Formula; Case; Functional; Remark; Result
H3PO4-promoted aqueous-phase hydrolysis of the Si-O linkage in the SiF3-OSi(OH)2F cluster representing SiO2; 3 further explicit waters, etchant at 1 mol/L, associative path; PBE0-D3(BJ)/SMD//B3LYP-D4; "this method missed its lab check; rough, as its top isn't a saddle"; "Gibbs free energy barrier at 25 °C (largest rise from the reactants or any preceding minimum) 37.2 kJ/mol; base-10 logarithm of the per-bond Eyring rate in s⁻¹ at 25 °C and an etchant concentration of 1 mol L⁻¹ 6.3"
aqueous cleavage of the Sn-O bond of Sn(OH)3-OZn(OH)(H2O)2 (a cluster model of an oxide of In, Ga, Zn or Sn, such as IGZO or ITO) by F⁻; 3 further explicit waters, etchant at 1 mol/L, a path on which the metal first binds the new group; PBE0-D3(BJ)/SMD//B3LYP-D4; "this method missed its lab check; the metal has fewer neighbors than in many solids, so may react far more easily than its film; the metal may hold too few waters; ωB97M-V's barriers on metals are below measured ones; forms with a further bridge, which can be much lower, were left out"; "Gibbs free energy barrier at 25 °C (largest rise from the reactants or any preceding minimum) 49.8 kJ/mol; base-10 logarithm of the per-bond Eyring rate in s⁻¹ at 25 °C and an etchant concentration of 1 mol L⁻¹ 4.1"
reaction Si(SiH3)2(OH)-SiH3 + F⁻ (Si-Si cleavage, aqueous, Si cluster model); 6 further explicit waters, etchant at 1 mol/L, an alternative to the lowest path found, associative path; PBE0-D3(BJ)/SMD//B3LYP-D4; this method missed its lab check; Gibbs free energy barrier at 25 °C (largest rise from the reactants or any preceding minimum) 72.9 kJ/mol
oxidative attack of the aqueous HO2⁻ ion on the Ge–Si bond of Ge(OSiH3)2(SiH3)-SiH3 (a model cluster for SiGe covered by its native oxide); 3 further explicit waters, etchant at 1 mol/L, multistep oxidation; ωB97M-V/SMD//B3LYP-D4; "this method missed its lab check; ωB97M-V's barriers for Ge and SiGe are far above those from measured etch rates"; "Gibbs free energy barrier at 25 °C (largest rise from the reactants or any preceding minimum) 38.1 kJ/mol; base-10 logarithm of the per-bond Eyring rate in s⁻¹ at 25 °C and an etchant concentration of 1 mol L⁻¹ 6.1"
the aqueous cleavage of the Si-H bond of Si(OH)3-H by HF; 3 further explicit waters, etchant at 1 mol/L, associative path; ωB97M-V/C-PCM//B3LYP-D4; this method missed its lab check; "Gibbs free energy barrier at 25 °C (largest rise from the reactants or any preceding minimum) 77.9 kJ/mol; base-10 logarithm of the per-bond Eyring rate in s⁻¹ at 25 °C and an etchant concentration of 1 mol L⁻¹ -0.9"
aqueous cleavage of the Si-O bond of SiF3-OSO2OH (a cluster model of SiO2 in sulfuric acid) by HF; 3 further explicit waters, etchant at 1 mol/L, an alternative to the lowest path found, associative path; ωB97M-V/C-PCM//B3LYP-D4; this method missed its lab check; Gibbs free energy barrier at 25 °C (largest rise from the reactants or any preceding minimum) 28.6 kJ/mol
Si(OH)2-Si + HF2⁻ reaction in water (Si–Si cleavage, (100)-like edge of the H-capped Si10 cage); 3 further explicit waters, etchant at 1 mol/L, associative path; LC-ωPBE-D3(BJ)/SMD//B3LYP-D4; this method missed its lab check; "Gibbs free energy barrier at 25 °C (largest rise from the reactants or any preceding minimum) 59.8 kJ/mol; base-10 logarithm of the per-bond Eyring rate in s⁻¹ at 25 °C and an etchant concentration of 1 mol L⁻¹ 2.3"
the aqueous oxidation of the Si-Si bond of Si(OH)2-Si on an edge of a ten-atom cage cut from silicon and capped with H, as on a (100) face (a cluster model of silicon) by HO2⁻; 3 further explicit waters, etchant at 1 mol/L, multistep oxidation; r2SCAN-D4/SMD//B3LYP-D4; this method missed its lab check; "Gibbs free energy barrier at 25 °C (largest rise from the reactants or any preceding minimum) 35.8 kJ/mol; base-10 logarithm of the per-bond Eyring rate in s⁻¹ at 25 °C and an etchant concentration of 1 mol L⁻¹ 6.5"
wet chemical oxidation of the Si-Sn bond in SiGeSn (cluster model SiH2(OH)-SnH3) by aqueous H2O2; 3 further explicit waters, etchant at 1 mol/L, multistep oxidation; LC-ωPBE-D3(BJ)/SMD//B3LYP-D4; "this method missed its lab check; a lower path may exist"; "Gibbs free energy barrier at 25 °C (largest rise from the reactants or any preceding minimum) 110.3 kJ/mol; base-10 logarithm of the per-bond Eyring rate in s⁻¹ at 25 °C and an etchant concentration of 1 mol L⁻¹ -6.5"
acid-assisted Ge–F hydrolysis of Ge(OH)3-F in water (acid: H3O⁺); 3 further explicit waters, etchant at 1 mol/L, an alternative to the lowest path found, associative path; ωB97M-V/SMD//B3LYP-D4; "this method missed its lab check; probably too high, as the hydronium must stay beside the bond"; Gibbs free energy barrier at 25 °C (largest rise from the reactants or any preceding minimum) 72.9 kJ/mol
cleavage of the Si–O bond by H3PO4 in water for the SiF3-OSiH3 cluster model of SiO2; 3 further explicit waters, etchant at 1 mol/L, associative path; LC-ωPBE-D3(BJ)/SMD//B3LYP-D4; this method missed its lab check; "Gibbs free energy barrier at 25 °C (largest rise from the reactants or any preceding minimum) 48.5 kJ/mol; base-10 logarithm of the per-bond Eyring rate in s⁻¹ at 25 °C and an etchant concentration of 1 mol L⁻¹ 4.3"
aqueous cleavage of the Si-O bond of C6H18O3Si3 (SMILES C[Si]1(C)O[Si](C)(C)[O:2][Si:1](C)(C)O1, between its mapped atoms) by water; 3 further explicit waters, in pure water, direct path with no adduct; LC-ωPBE-D3(BJ)/SMD//B3LYP-D4; this method missed its lab check; "Gibbs free energy barrier at 25 °C (largest rise from the reactants or any preceding minimum) 140.8 kJ/mol; lg(k/s⁻¹) per bond from Eyring theory in pure H2O at 25 °C -11.9"